Calculations on rhombohedral Cr3N8P3 in R-3m, #166 with DFT-PBE yield a net spin moment of 0.00 μB/atom.
With DFT-r2SCAN, we obtain for monoclinic CuNaO6V2 in C2/c, #15 a net spin moment of 0.00 μB/atom.
With DFT-r2SCAN, we obtain for orthorhombic Ga4LuYb in Pmma, #51 a net spin moment of 0.00 μB/atom.
With DFT-r2SCAN, we obtain for hexagonal Ca2Cd3Mg in P63/mmc, #194 a net spin moment of 0.00 μB/atom.